DFT results

HSE06 predicts that a pair made of the O self-interstitial and the O self-interstitial in cubic yttria (Ia-3) (charge -1, spin 1/2, about C1 symmetry, nucleus: Y with 7 O at 2.26 to 2.36 Å, 2.26 Å from the atom with the most spin) (remark: this charge is never the stable one; the isotropic part lacks core polarization) has an yttrium-89 principal hyperfine coupling closest to zero of 7.84 MHz, a ⁸⁹Y principal hyperfine coupling constant (intermediate in magnitude) of 8.98 MHz and a largest-magnitude principal component of A(⁸⁹Y) of 9.57 MHz.